Simulation summary

compound & symmetry & system & method & result \\
\hline
Tl$_2$CuCl$_2$Br$_2$ & I4/mmm & (110) biaxial strain, ε = +1% & PBEsol+DMFT & largest paramagnetic-state d-shell local moment at long times 0.016 μ_B; highest instantaneous on-site magnetic moment of the d electrons 0.201 μ_B; quasiparticle mass enhancement factor m*/m$_b$ 1.000 \\
Ge$_2$Cu$_3$ZnO$_6$ & P4mm & - & r2SCAN+rVV10 & E$_f$ -0.81 eV atom⁻¹ \\